DFT results

amorphous HfO2 with 6.7 OH per 100 Å² of surface, reaction O-H* + Hf(NMe2)4 → O-Hf(NMe2)3* + HNMe2 (Hf(NMe2)4 = tetrakis(dimethylamido)hafnium) at a full inhibitor layer of aniline (bound by aniline + OH* → C6H6N* + H2O; 4.2 per nm²), less one molecule per cell,, 1.19 nm² cell, gas at 10 Pa; transition-state theory on ωB97M-V//r2SCAN+rVV10 (remark: not checked against measurements; a surface atom is drawn up, over an unknown barrier; an unconfirmed saddle; one patch of a glass that a learned potential made; with estimated vibrations); log10 of the net rate per site in s⁻¹, ignoring competing reactions (150 °C) -9.0; log10 of the net rate per site in s⁻¹, ignoring competing reactions (250 °C) -8.5; log10 of the net rate per site in s⁻¹, ignoring competing reactions (350 °C) -8.1
silicon (001) (clean, 2x1 reconstruction), band of the symmetric C-H stretch of CH3 bonded to Si (one mode per cell) at the reacting site after the step SiH3CH3(g) → SiH2CH3* + H* (at neighbouring atoms of two dimers in one row (bare Ge and bare Ge)), 2.4 nm² cell; PBEsol (remark: the product may have lower forms); harmonic wavenumber 2940 cm-1
clean Ir(111) surface, Si atom (in Br2Si; bonded to 2 Br, and to 2 Ir of the surface) of reacted SiBr4 (split into Br2Si (on Ir) and 2 × Br (on Ir)), coverage 0.98 per nm²; r2SCAN on r2SCAN+rVV10 geometries (remark: other products may be lower); Bader charge of Si (ground state) 1.94 e; Bader charge of Si (with the core hole, counting its charge) 0.66 e; adsorbate's gain of Bader electrons with the core hole (which overstates the charge transfer) 1.72
Cu(111) with adsorbed BI3; rev-vdW-DF2 (remark: this method missed its lab check on binding energies; some starts fell apart, so it may be short-lived); harmonic free energy of adsorption at 10 Pa (200 °C) -0.66 eV; harmonic free energy of adsorption at 10 Pa (300 °C) -0.41 eV; harmonic free energy of adsorption at 10 Pa (400 °C) -0.17 eV
WC [No. 187], Si diffusion via vacancies, on W's site, paired with a vacancy of W, rich limits set by the pure elements or spontaneous vacancies, ignoring other compounds; optB86b-vdW on r2SCAN geometries (remark: the same calculation in r2SCAN missed its lab check; diffusion in real samples may be far faster); activation energy of diffusion with equilibrium vacancies (W-rich) 9.21 eV; activation energy of diffusion with equilibrium vacancies (C-rich) 8.72 eV
AlCl3 on the TiN(111) surface with a full monolayer of F substituting for the next N layer, coverage 1.08 per nm², intact; vdW-DF2 (remark: not checked against measurements; an idealized termination; counts from the monomer, though the vapour can be largely dimers; at best metastable, as a reacted form is lower in r2SCAN+rVV10); adsorption energy (negative if bound) -0.62 eV
H–Ge(100)(2×1) with one Ge–H bond per dimer atom, band of the Ge-H stretch of GeH bonded to three Ge (2 modes per cell) at the reacting site before the step Ge-H* + HfCl4 → Ge-HfCl3* + HCl, 1.3 nm² cell; rev-vdW-DF2; harmonic wavenumber (intensity-weighted mean) 1965 cm-1
surface reaction NH3(ads) + Cl(ads) → NH2(ads) + HCl(ads) on Al/Rh-terminated RhAl(110); harmonic transition-state theory on rev-vdW-DF2 (remark: this method missed its lab check on barriers; only an estimate, as no saddle converged); log10 of the forward rate constant in s⁻¹ (200 °C, per site at unit coverages) -2.1; log10 of the forward rate constant in s⁻¹ (300 °C, per site at unit coverages) 0.4; log10 of the forward rate constant in s⁻¹ (400 °C, per site at unit coverages) 2.1; log10 of the backward rate constant in s⁻¹ (300 °C, per site at unit coverages) 10.8